Computed values

Within r²SCAN, W_i migration in 3C-CSi (space group #216) (path: the lowest for long-range travel, charge +1) (remark: not checked against measurements) is found to have a lowest principal value of the saddle's elastic dipole less the ground state's orientation average (positive if it expands the crystal) of -6.4 eV, a middle principal value of the saddle's elastic dipole less the ground state's orientation average (positive if it expands the crystal) of -5.9 eV and a highest principal value of the saddle's elastic dipole less the ground state's orientation average (positive if it expands the crystal) of 1.4 eV. Within LC-ωPBE-D3(BJ)/SMD//B3LYP-D4, the aqueous cleavage of the Si-N bond of Si(OH)3-NH2 (a cluster model of silicon nitride) by H3PO4 (3 further explicit waters, etchant at 1 mol/L, associative path) (remark: this method missed its lab check; ωB97M-V's Si-N barriers are far below those from measured etch rates) is found to have a Gibbs energy barrier at 25 °C (largest rise from the reactants or any minimum reached first) of 32.2 kJ/mol and a log10 of the Eyring rate per bond in s⁻¹ (25 °C, 1 mol/L of etchant) of 7.2. As measured, Cu (Fm-3m) has a work function of 4.47 eV. A (335)-oriented surface of Cu (space group #225) (non-reconstructed, misoriented from the (111) plane) was studied in r2SCAN+rVV10 on rescaled PBEsol geometries (remark: not checked against measurements), where its work function equals 4.68 eV. A Si atom (bonded to 2 N and 2 C) of intact adsorbed SiMe2(NMe2)2 on bare Co(0001) (coverage 1.19 per nm²) was studied in r2SCAN on r2SCAN+rVV10 geometries, where its Bader charge of Si (ground state) equals 2.90 e. Within r2SCAN+rVV10, an isolated slab with 6 metal-atom layers built from bulk ferroelectric Pca21 HfO2 in the (100) orientation (ε_biaxial = -1.5%, bare slab, polar axis ∥ [001]) (remark: not checked against measurements) is found to have a surface energy (mean of both faces, relative to the equally strained crystal) of 2.01 J/m², an energy relative to the bulk monoclinic (P21/c) phase without strain of 579.5 meV per cation, an energy of the equally strained crystal that it was cut from relative to the bulk monoclinic (P21/c) phase without strain of 65.9 meV per cation and a magnitude of the difference between its faces' vacuum levels of 0.00 eV. Within rev-vdW-DF2 on r2SCAN+rVV10 geometries, one H2 molecule in SiOₓ (amorphous, x = 1.75, cell formula Si40O70) (at the migration bottleneck of one glass model, inside a ring with 10 Si and 9 O members, centred 2.15 Å from the nearest atom before gas insertion, tightest contact 2.30 Å from guest H to host O) (remark: not checked against measurements; the glass is a bond-switching model) is found to have a barrier to permeation (highest point of the easiest path through the glass, relative to the free gas) of 0.45 eV and a barrier to diffusion (highest point of the easiest path through the glass, relative to the lowest site) of 0.60 eV. A Zn atom (bonded to 3 O; 1.56 Å from the defect) at an O vacancy (charge 0; the missing O was bonded to 1 In and 2 Zn; nearest metals Zn at 1.6 Å, In at 1.8 Å, Zn at 2.1 Å, Zn at 3.8 Å and In at 4.0 Å) in low-density a-InGaZnO4 model with ρ = 5.24 g·cm⁻³ was studied in HSE06 on r2SCAN geometries (remark: such values missed their lab check; a learned potential made the glass), where its quadrupole coupling C_Q of ⁶⁷Zn equals 27.4 MHz. Within B2GP-PLYP-D3(BJ)//ωB97X-D3(BJ), the gas-phase dissociative ionization e⁻ + ZrCp2Cl2 → ZrCp2Cl + Cl⁺ + 2 e⁻ (remark: not checked against measurements) is found to have a thermochemical threshold energy at 0 K of 17.35 eV. Within GGA-PBEsol, AsCuGeZr (space group #129) (relaxed using the r2SCAN functional) is found to have a ballistic conductance per area (across the (001) plane) of 0.120 ×10¹⁵ S/m², a ballistic conductance per area (across the (100) plane) of 0.258 ×10¹⁵ S/m², a ballistic conductance per area (across the (110) plane) of 0.220 ×10¹⁵ S/m², a ballistic conductance per area (across the (101) plane) of 0.245 ×10¹⁵ S/m² and a ballistic conductance per area (across the (111) plane) of 0.216 ×10¹⁵ S/m². A Ga atom (bonded to 3 O; to 4 O without the defect; 3.10 Å from the defect) at interstitial H (charge -1; as a hydroxyl; nearest metals Zn at 2.5 Å, In at 2.7 Å, Zn at 2.7 Å, In at 3.0 Å and Ga at 3.1 Å) in amorphous In-Ga-Zn oxide (In:Ga:Zn = 2:2:1) was studied in r²SCAN (remark: not checked against measurements; a learned potential made the glass; metals trap two of the electrons, and in HSE06 such forms are almost never as stable as charge +1; without the cell's charged background, about 0.2 eV higher per unit of positive charge; with the core hole its sign may differ), where its initial-state Ga 1s binding-energy shift (relative to its element's mean in the defect-free film) equals 0.10 eV and its initial-state Ga 1s binding-energy shift (relative to the same atom without the defect) equals 0.23 eV. an extra Ni atom in amorphous Ni50Zr50 (relaxed from the largest voids, mean over sites) was studied in PBEsol on r2SCAN geometries (remark: not checked against measurements; a learned potential made the glass; some hops end in hardly any well), where its solution energy at the easiest hop's saddle (against bulk Ni) equals 0.28 eV. the aqueous equilibrium [Mg(H2O)6]²⁺ + C6H4O2²⁻ ⇌ [Mg(C6H4O2)(H2O)4] + 2 H2O (ligand, in any protonation state: catecholate) was studied in ωB97M-V/SMD//B3LYP-D4 with 12 explicit outer waters (remark: this method missed its lab check; the method's mean absolute error on like measurements is 1.8 log units), where its log10 of the binding constant at 25 °C equals 11.2 and its standard Gibbs energy of reaction at 25 °C equals -64.0 kJ/mol. Within r2SCAN ΔSCF, an O atom (of a hydroxyl; neighbours In at 2.15 Å (which has 5 O), In at 2.25 Å (5 O), In at 2.35 Å (4 O); H at 0.981 Å; 0.98 Å from the defect) at interstitial H (charge -1; as a hydroxyl; nearest metals In at 2.5 Å, In at 2.7 Å, Zn at 2.7 Å, In at 2.8 Å and Ga at 3.0 Å) in non-crystalline In–Ga–Zn oxide with [In]:[Ga]:[Zn] = 2:1:1 (remark: a learned potential made the glass; metals trap two of the electrons, and in HSE06 such forms are almost never as stable as charge +1; includes a lasting rearrangement of the glass; without the cell's charged background, about 0.2 eV higher per unit of positive charge) is found to have a core-level O 1s binding-energy shift (relative to its element's mean in the defect-free film) of 1.68 eV. substitutional Ru at a top-layer Si site of the Si-terminated C54-TiSi2(111) surface (cell edges a₀ < b₀ < c₀) was studied in BEEF-vdW on rescaled rev-vdW-DF2 geometries (remark: the same calculation in rev-vdW-DF2 missed its lab check on pure metals; the clean surface is partly reconstructed), where its substitution energy (Ru taken from solid Ru, Si returned to solid Si) equals 0.87 eV and its segregation energy (from the like site 4.4 Å deep, negative if this site is favored) equals -0.17 eV. interstitial hydrogen in amorphous indium gallium zinc oxide (In:Ga:Zn = 2:1:3) was studied in r²SCAN (remark: a learned potential made the glass; not checked against measurements; the RPA puts such levels lower in energy; some of its traps are shallow in r2SCAN, and may ionise in a larger cell), where its standard deviation over samples of the transition level (+1/-1, between each charge's most stable site) equals 0.27 eV. the gas-phase dissociative ionization e⁻ + FeCp(SiH3)(CO) → FeCp(CO)⁺ + SiH3 + 2 e⁻ was studied in r2SCAN-D4//ωB97X-D3(BJ) (remark: not checked against measurements; a ground state's spin is unsure), where its thermochemical threshold energy at 0 K equals 9.52 eV.